First-principles data

ωB97M-V//ωB97X-D3(BJ) gives the gas-phase dissociation MoO2Br2⁻ → MoOBr2 + O⁻ (remark: not checked against measurements; unsure, as CCSD(T) disagrees) a fragmentation energy at 0 K of 7.14 eV.